Simulation summary

r²SCAN+rVV10//rev-vdW-DF2 predicts that the reaction Hf(NH)I4* → Hf(HI)NI3* on Hf/N-terminated HfN(100) (remark: this method puts whole depositions too far uphill) has a reaction energy for separately adsorbed reactants and products of 2.16 eV.
optB88-vdW//rev-vdW-DF2 gives the reaction Zr(MeCp)2(CH3)* → Zr(MeCp)2* + CH3* on Si-terminated ZrSi2(021) (axes c < a < b) (remark: this method puts whole depositions too far uphill) a reaction energy for separately adsorbed reactants and products of -1.15 eV.
r²SCAN+rVV10//rev-vdW-DF2 gives the decomposition of surface-bound CH₃CH₂I to surface-bound CH₃CHI and H on Ru(0001) with 2.9 coadsorbed PF₃ per nm² (periodic surface cell of 1.02 square nanometres) (remark: not checked against measurements; an adsorbed state may be short-lived) a reaction energy for separately adsorbed reactants and products of 1.58 eV.
r²SCAN+rVV10//rev-vdW-DF2 predicts that SiI₃OCH₃(a) → SiI₂OCH₃(a) + I(a) on Si-terminated NbSi₂(101̄2) predosed to a coverage of 11.7 O atoms/nm² (periodic surface cell of 1.53 square nanometres) (remark: not checked against measurements; the surface itself rearranges; the layer rearranges into a lower form than its reference; the layer rearranges into a higher form than its reference, and a lower one may exist; the layer has a lower arrangement that the search missed; may include a further rebuilding of the surface) has a reaction energy for separately adsorbed reactants and products of -1.50 eV.
PBE0-D3(BJ) on r²SCAN+rVV10 geometries gives the reaction In-O + HF → In-F + H-O of one molecule with one In-O bond in amorphous InGaZnO4 (mean over 3 typical bonds) (remark: the same calculation in r2SCAN+rVV10 missed its lab check on reaction energies; a learned potential made the glass; the search is unsure in glasses with a metal; at some sites the attacked bond doesn't fully break) a reaction energy relative to the gas-phase molecule and the pristine glass (negative = exothermic) of 0.09 eV.
r²SCAN+rVV10 gives the reaction O-H* + (O)2Ti(OiPr)2* → (O)3Ti(OiPr)* + iPrOH (later ligand exchange; following O-H* + Ti(OiPr)4 → O-Ti(OiPr)3* + iPrOH and then O-H* + O-Ti(OiPr)3* → (O)2Ti(OiPr)2* + iPrOH; the grafted Ti is bonded to two O and one OH of the surface) on α-Al₂O₃(0001) bearing 15.3 bridging OH per nm² (hydroxylated) (computational cell spanning 1.37 nm^2) (remark: not checked against measurements) a ΔE_rxn (to separated products) of 0.75 eV, an energy change to the adsorbed products, before desorption of 0.21 eV and a gaseous product desorption energy of 0.54 eV.
optB88-vdW//rev-vdW-DF2 predicts that the reaction Mo(PhMe)2* → Mo(cyclo[C(CH2)CHCHCHCHCH])(PhMe)* + H* on Mo(110) precovered with 9.1 O per nm² (periodic surface cell of 1.75 square nanometres) (remark: this method puts whole depositions too far uphill; includes a transfer of charge that depends on the cell, and is probably overstated) has a reaction energy for separately adsorbed reactants and products of -1.13 eV.
r²SCAN+rVV10//rev-vdW-DF2 predicts that the reaction SiH3CH3* → SiH2CH3* + H* on Si-terminated TaSi2(10-12) precovered with 3.9 N(CH3)2 per nm² (1.53 nm² cell) (remark: not checked against measurements; an adsorbed state may be short-lived; the surface itself rearranges) has a reaction energy for separately adsorbed reactants and products of -1.06 eV.
r²SCAN+rVV10 gives the reaction Si-C + CH3OH → Si-OCH3 + H-C of one molecule with one Si-C bond in SiCO glass without hydrogen (carbon content 9 at.%, represented by Si₄₂C₁₀O₆₄) (reaction at Si having 2 Si–O and 2 Si–C bonds, cleaving a representative 1.92 Å bond to C that is 4-fold coordinated by Si at 100°, 110° and 113° to the cleaved bond) (remark: this method missed its lab check on reaction energies; the glass is a bond-switching model) a reaction energy relative to the gas-phase molecule and the pristine glass (negative = exothermic) of 1.78 eV.
optB88-vdW//rev-vdW-DF2 predicts that Cl loss from SiH₃Cl* to give SiH₃* and Cl* on the Si-terminated (110) facet of Mo₃Si already carrying 8.9 Si adatoms per nm² (periodic surface cell of 1.35 square nanometres) (remark: not checked against measurements) has a reaction energy for separately adsorbed reactants and products of -0.78 eV.
r²SCAN+rVV10 predicts that the ligand transfer F* + AlCl(CH3)2 → Cl* + AlF(CH3)2, which hands Cl to a top Zn atom (originally bonded to 5 F; already with 1 Cl in place of as many F) on ZnF2(110) (1.65 nm² cell) (remark: not checked against measurements; other bonds change too) has a final-state energy before desorption, relative to the separated reactants of -1.92 eV.
rev-vdW-DF2 gives the surface reaction AlCl₃(ads) + NiCl₂(ads) → AlCl₄(ads) + NiCl(ads) on Al-terminated NiAl(100) (remark: this method puts whole depositions too far uphill) a reaction energy for separately adsorbed reactants and products of 0.25 eV.
rev-vdW-DF2//r²SCAN+rVV10 predicts that the etch step (*O)2Si(OH)2 + HF(g) + NH3(g) → (*O)2SiF(OH) + H2O(g) + NH3(g) (HF replacing OH, with NH3 as the proton's relay) on amorphous SiO₂ (4.1 OH/nm²) (initial d(Si–O) = 1.60, 1.63, 1.64, 1.64 Å at one Si site, 1.45 nm² supercell) (remark: not checked against measurements; one patch of a glass that a learned potential made; one site of one small amorphous model; the surface is metastable, as it has a lower form) has an overall reaction energy, separated reactants to separated products of -0.20 eV, a reaction energy ΔE = E(separated products) − E(separated reactants), best site found of -0.27 eV, a final-state energy before desorption, relative to the separated reactants of -1.00 eV and an energy to desorb both gaseous products of 0.81 eV.
optB88-vdW//rev-vdW-DF2 predicts that scission of surface-bound Ru(PF₃)₄ into surface-bound Ru(PF₃)₃ and PF₃ on the Al/Ru termination of RuAl(110) (remark: this method puts whole depositions too far uphill) has a reaction energy for separately adsorbed reactants and products of -0.78 eV.
RPBE//rev-vdW-DF2 predicts that the dissociation of adsorbed WO(C₂H₅)F₃ into adsorbed WO(C₂H₄)F₃ and H on W(110) (remark: this method puts whole depositions too far uphill) has a reaction energy for separately adsorbed reactants and products of -0.76 eV.
r²SCAN on r²SCAN+rVV10 geometries gives the reaction La-O + HF → La-F + H-O of one molecule with one La-O bond in La₂Hf₂O₇ glass (one typical site: 2.4 Å bond, attacked La with 7 O neighbors, leaving O with 1 Hf and 2 La neighbors, angles to the bond 100° and 106°) (remark: the same calculation in r2SCAN+rVV10 missed its lab check on reaction energies; a learned potential made the glass; other bonds change too; the search is unsure in glasses with a metal; the molecule falls apart with no barrier; the attacked bond doesn't fully break) a reaction energy relative to the gas-phase molecule and the pristine glass (negative = exothermic) of -1.11 eV.
HSE06-D3(BJ)//r²SCAN+rVV10 gives the reaction O-H* + WF6 → O-WF5* + HF (first ligand exchange) on wurtzite ZnO(101̄0) with a hydroxylated surface: terminal OH 3.0 nm⁻², bridging OH 3.0 nm⁻², H₂O 3.0 nm⁻² (1.34 nm² simulation cell) (remark: not checked against measurements) an E_rxn at the most stable site found (separated products vs. separated reactants) of -1.09 eV.
RPBE//r²SCAN+rVV10 predicts that the reaction SiCl3* + H* → SiCl2* + HCl(g) (elimination from an adsorbed fragment; the group's Cl leaves with the other site's H) at two bonded surface atoms (Ge-SiCl3 and Ge-H) on otherwise H-covered Ge(110) (1.36 nm² cell) (remark: not checked against measurements) has a reaction energy to separated products at the most favourable site found of 1.79 eV.
rev-vdW-DF2//r²SCAN+rVV10 predicts that the etch step (*GeH)(*Si)2SiH + F2(g) → (*GeH)(*Si)SiHF + *SiF (F2 breaking the Si-Si back bond) on Si0.5Ge0.5(100)-(2×1), with one H on each dimer atom (at the Si that starts bonded to H at 1.49, Si at 2.35, Si at 2.36 and Ge at 2.46 Å, whose 2.36 Å bond breaks, 1.22 nm² cell) (remark: not checked against measurements; one random arrangement of the alloy) has an energy change on forming the product from the separated reactants of -6.70 eV.
r²SCAN+rVV10 gives the etch step XeF2(g) → 2 F (each on 1 Ru) + Xe (near the surface, with no covalent bond to it) (XeF2 breaking its Xe-F bond) on clean RuO₂(110) (in-plane supercell area: 1.18 nm2) (remark: not checked against measurements; r2SCAN+rVV10's magnetism here may be an artefact) an energy of the product relative to the separated reactants of -5.45 eV.
rev-vdW-DF2 gives CH₃CC* dissociating to CH₂CC* + H* on Al/Cu-terminated θ-CuAl₂(101) (remark: not checked against measurements) a reaction energy for separately adsorbed reactants and products of 0.13 eV.
rev-vdW-DF2 on r²SCAN+rVV10 geometries predicts that the reaction Nb-O + NH3 → Nb-NH2 + H-O of one molecule with one Nb-O bond in Nb₂O₅ glass (one scissile bond of 1.84 Å selected for a low-lying transition state, with 5 O around the target Nb and 2 Nb around the leaving O, whose other bond is at 132° to it) (remark: the same calculation in r2SCAN+rVV10 missed its lab check on reaction energies; a learned potential made the glass; other bonds change too; the search is unsure in glasses with a metal) has a reaction energy relative to the gas-phase molecule and the pristine glass (negative = exothermic) of -1.01 eV.
RPBE//rev-vdW-DF2 gives the reaction Zr(N(CH3)2)2* → Zr(N(CH3)2)* + N(CH3)2* on Al-terminated D023-ZrAl3(110) (remark: this method puts whole depositions too far uphill) a reaction energy for separately adsorbed reactants and products of -0.36 eV.
rev-vdW-DF2 on r²SCAN+rVV10 geometries predicts that the reaction Si-C + H2S → Si-SH + H-C of one molecule with one Si-C bond in hydrogenated amorphous silicon carbide (SiC:H) with 42% H (modelled as Si40C44H60) (mean over 3 typical bonds) (remark: the same calculation in r2SCAN+rVV10 missed its lab check on reaction energies; the glass is a bond-switching model; many such bonds gave no path) has a reaction energy relative to the gas-phase molecule and the pristine glass (negative = exothermic) of 1.78 eV.